{"compound": "V_O with added Cl near the a-HfO₂/a-SiO₂ interface", "system": "1.2 Å into the amorphous HfO2 from interface 1", "method": "HSE06", "remark": "one site in one model", "total spin magnetic moment (q = +1) [Bohr magnetons]": 0.00, "shortest interatomic distance from the Cl atom to a bonded neighbour, Hf, charge state +1 [Å]": 2.596, "IAO atomic charge of Cl for the defect in charge state +1 [e]": -0.32}
{"compound": "an O vacancy with added 2 F near the interface of nitrided SiO2 on the polar faces of 4H-SiC", "system": "0.6 Å into the amorphous SiO2 from interface 2, the C face, (000-1), of 4H-SiC against nitrided SiO2", "method": "HSE06", "remark": "one site in one model; its depth differs with its charge", "total spin magnetic moment (q = 0) [Bohr magnetons]": 0.00}
{"compound": "O vacancy with 2 N in place of 2 O beside it near the interface of amorphous SiO₂ on amorphous InGaZnO₄", "system": "0.7 Å into the amorphous InGaZnO4 from interface 2", "method": "HSE06", "remark": "one site in one model; its depth differs with its charge", "total spin magnetic moment (q = +2) [Bohr magnetons]": 2, "largest Hirshfeld atomic magnetic moment, on N, in charge state +2 [Bohr magnetons]": 1.55}
{"compound": "substitutional Al on the Si site near the interface of SiO₂ on the polar faces of Al₀.₂₅Ga₀.₇₅N", "system": "5.7 Å into the amorphous SiO2 from interface 2, the N face, (000-1), of Al0.25Ga0.75N against SiO2, at a site bonded to 4 O", "method": "HSE06", "remark": "one site in one model", "total spin magnetic moment (q = 0) [Bohr magnetons]": 1, "shortest interatomic distance from the Al atom to a bonded neighbour, O, charge state 0 [Å]": 1.700, "IAO atomic charge of Al for the defect in charge state 0 [e]": 1.43, "largest Hirshfeld atomic magnetic moment, on O, in charge state 0 [Bohr magnetons]": 0.62}